First-principles data

CeDyS3 (Pnma, #62) / r²SCAN / electron mass parallel to the b-axis 0.46 m₀ / electron m* (∥ c) 0.57 m₀ / electron effective mass along a 0.59 m₀
RbNb(AsO4)2 (C2/m, #12) / r²SCAN / single-crystal elastic constant C46 -9.1 GPa
KCdNiCl6 (C2) / HSE / calculated bandgap 1.53 eV
Rb3Ce2AcTe6 (C2/m, #12) / r²SCAN+rVV10 shifted to the HSE06 gap / RI (λ = 589 nm, ⊥ ab plane) 2.21 / refractive index along the b axis at 589 nm 2.35 / RI at 589 nm (along a) 2.35
La2YAg2Al7 (R-3m, #166) / r²SCAN / shear modulus of elasticity 51.0 GPa / modulus of elasticity in tension 127 GPa / Poisson coefficient 0.24 / ρ 5.19 g/cm3 / K 81.3 GPa / universal anisotropy index A^U 0.06
Ba2CaIn2As4 (C2/m, #12) / r²SCAN+rVV10 / electron band mass 0.28 m₀
C12H16Br2CuN8 (C2/c, #15) / HSE / calculated smallest valence-to-conduction band separation at the same k-point 4.00 eV
chloromenite (Cu9O2(SeO3)4Cl6) / r²SCAN / electron mass parallel to the b-axis 0.81 m₀ / conduction-band effective mass at 5° from the normal to the (001) plane 24 m₀
Y5GeSe4 (I4/m, #87) / r²SCAN / Y 4d partial density of states at the Fermi level per eV per Y atom 0.65 / Ge 4s partial density of states at the Fermi level per eV per Ge atom 0.005 / Ge 4p partial density of states at the Fermi level per eV per Ge atom 0.13 / Se 4p partial density of states at the Fermi level per eV per Se atom 0.070
Ag2Ga2Al3 (P-1) / r²SCAN / unscreened plasma energy of the conduction electrons 8.71 eV / lowest of the three principal unscreened plasma energies 7.26 eV / lowest plasmon excitation energy 14.37 eV / plasmonic quality factor −ε_1/ε_2 at 633 nm 1.1 / solar-weighted absorptance of an optically thick sample 16 % / luminous transmittance of a 10 nm thick film 14 %
KPbFe2I8 (P1, #1) / r²SCAN+U+rVV10 / formation energy relative to the convex hull 80 meV per atom / ρ 4.53 g/cm3 / SOC-corrected formation energy -0.576 eV per atom
La2Ni9Si (Cmmm, #65) / r²SCAN / plasma frequency ω_p 2.67 eV / Fermi velocity v_F (rms) 2.34 ×10⁵ m/s / product of resistivity and mean free path 18.7 ×10⁻¹⁶ Ω m² / smallest intraband plasma frequency 2.55 eV / maximum plasma frequency 2.83 eV / resistivity scaling figure of merit ρλ for the best axis 16.2 ×10⁻¹⁶ Ω m²